We ran GGA-PBEsol on trigonal Pt$_{2}$Al$_{3}$ intermetallic in P$\bar{3}$m1, #164 (-2.4% strain applied along the [0001] axis) (remark: without LO-TO splitting) and found that its highest optical phonon frequency at Γ is 387 1/cm. We ran GGA-PBEsol on tetragonal TiAu$_{4}$ intermetallic in I4/m, #87 (-3% strain applied along the [110] axis) (remark: doubtful: the average over energy may be far from the value at the Fermi level itself, and can even change the other way) and found that its average DOS within approximately ±0.2 eV of the Fermi level is 0.665 states/eV per atom. We ran MACE-MPA-0+D3(BJ) (machine-learned potential) on tetragonal Cu$_{2}$CdGeTe$_{4}$ in I$\bar{4}$, #82 and found that its E$_{f}$ is -0.09 eV per atom. When Fe2RuAl3 in P4/mmm is calculated with PET-OMat-S (machine-learned potential), the compression modulus is 154 GPa. We ran PBEsol+D3(BJ) on cubic ordered CdS$_{0.25}$Te$_{0.75}$ in P$\bar{4}$3m, #215 (lattice fixed to that of Hg$_{4}$STe$_{3}$) and found that its reciprocal of the direction-averaged inverse hole effective mass is 0.160 m_0. We ran HSEsol+SOC on rhombohedral W$_{2}$PtAl$_{3}$ intermetallic in R$\bar{3}$m, #166 (lattice fixed to that of Ta$_{2}$PtAl$_{3}$) and found that its average DOS within approximately ±0.2 eV of the Fermi level is 0.381 states/eV per atom. We ran PET-OMat-S (machine-learned potential) on TaNb2Co2Al7 in Cm (+1.5% uniaxial strain along [010]) and found that its average volume per atom is 15.3 Å^3/atom. When cubic Au$_{2}$CuSn intermetallic in Fm$\bar{3}$m, #225 (under an applied pressure of 4 GPa) is calculated with OFR2, the average volume per atom is 16.9 Å^3/atom. When trigonal MgCd$_{2}$Te$_{3}$ (magnesium cadmium telluride) in P3m1, #156 is calculated with GGA-PBEsol, the lowest optical phonon frequency at Γ (imaginary shown as negative) is 26.08 1/cm. When tetragonal ordered Hf$_{0.5}$Ti$_{0.5}$SiO$_{4}$ in I$\bar{4}$m2, #119 (lattice fixed to that of HfSnSi$_{2}$O$_{8}$) is calculated with HSE, the calculated bandgap is 3.98 eV. We ran r²SCAN on tetragonal ZrScTi$_{2}$Ni$_{8}$Ga$_{4}$ in I4/mmm, #139 and found that its calculated bandgap is 0.00 eV. When orthorhombic Pd$_{3}$Co$_{2}$ intermetallic in Cmmm, #65 is calculated with r²SCAN, the average volume per atom is 13.5 Å^3/atom. We ran MN12-SX on spinel CdAl$_{2}$O$_{4}$ (under an applied pressure of 4 GPa) and found that its calculated bandgap is 4.70 eV. When PbZnTe2 in R3m (+2% biaxial strain in the (0001) plane) is calculated with rSCAN, the calculated minimum direct energy gap is 0.927 eV. We ran PET-OMat-S (machine-learned potential) on tetragonal Y$_{2}$CoIn$_{8}$ intermetallic in P4/mmm, #123 (lattice fixed to that of Sc$_{2}$CoIn$_{8}$) and found that its compression modulus is 76 GPa. When LuFe2CoC in P4/mmm is calculated with GGA-PBEsol (remark: doubtful: the cell is unstable against strain in DFT), the compression modulus is 210 GPa. We ran mBEEF on Cs2SiCl5Br in I4mm and found that its calculated minimum direct energy gap is 3.621 eV. We ran HISS on rhombohedral CH$_{6}$BF$_{4}$N$_{3}$ in R3m, #160 and found that its effective mass of electrons is 2.01 m_0. When orthorhombic PdAgCuS$_{4}$ (palladium silver copper sulfide) in Imma, #74 is calculated with r²SCAN, the average DOS within approximately ±0.4 eV of the Fermi level is 0.438 states/eV per atom. When tetragonal Ca$_{2}$GeO$_{4}$ in I4/mmm, #139 (under an applied pressure of 16 GPa) is calculated with mTASK, the calculated minimum direct energy gap is 6.614 eV. When triclinic Fe$_{10}$CoPt intermetallic in P$\bar{1}$, #2 is calculated with EAM (force field), the average volume per atom is 11.5 Å^3/atom. We ran PBEsol0 on trigonal TiSn$_{3}$SSe$_{7}$ in P3m1, #156 (biaxially strained by +1.5% in the (0001) plane, cell otherwise fixed) and found that its calculated bandgap is 1.49 eV. We ran DFT-LDA on rhombohedral ordered Ga$_{0.8}$Al$_{0.2}$P in R3m, #160 and found that its effective mass of electrons is 0.34 m_0. When cubic Mn$_{2}$CoGe (manganese cobalt germanide) in F$\bar{4}$3m, #216 (under an applied pressure of 4 GPa) is calculated with r²SCAN (remark: doubtful), the calculated bandgap is 0.00 eV. When zinc-blende Si$_{0.5}$Ge$_{0.5}$ is calculated with vdW-DF2, the average volume per atom is 24.0 Å^3/atom. We ran r2SCAN+D3(BJ) on triclinic C$_{14}$H$_{12}$N$_{2}$Se$_{4}$ in P$\bar{1}$, #2 and found that its E$_{f}$ is 0.05 eV per atom. When triclinic C$_{8}$H$_{9}$N$_{3}$O$_{2}$Se$_{2}$ in P$\bar{1}$, #2 is calculated with HSE06+D3(BJ) (remark: without LO-TO splitting), the highest optical phonon frequency at Γ is 3250 1/cm. When monoclinic Ca$_{5}$B$_{3}$O$_{9}$F in Cm, #8 (strained +4.5% in shear between [100] and [010]) is calculated with vdW-DF, the calculated minimum direct energy gap is 4.567 eV. When rhombohedral HgCd$_{6}$S$_{3}$Se$_{4}$ in R3m, #160 is calculated with vdW-DF (remark: doubtful: it includes the strain energy of another functional's geometry), the E$_{f}$ is -0.51 eV per atom. When RbAgPtF6 in P312 is calculated with GGA-PBEsol, the modulus of rigidity (Hill average) is 7.61 GPa, the Hill Young's modulus E$_{H}$ is 20.63 GPa, the C$_{11}$ is 46.93 GPa, the C$_{12}$ is 34.59 GPa and the C$_{13}$ is 16.74 GPa. When rhombohedral TaNbAgCo$_{3}$ intermetallic in R3m, #160 is calculated with r²SCAN (remark: doubtful: the cells may be in different spin or electronic states, so their differences needn't come from the stated change), the density ρ is 11.32 g/cm³, the average nearest-neighbor distance ⟨d$_{NN}$⟩ is 2.525 Å, the lattice parameter c is 12.03 Å and the mean distance d$_{avg}$ of the 6 nearest atoms from the Ag site is 2.446 Å. When monoclinic CoNi$_{5}$ intermetallic in C2/m, #12 is calculated with r2SCAN-L (remark: doubtful: it includes the strain energy of another functional's geometry), the E$_{f}$ is 0.01 eV per atom.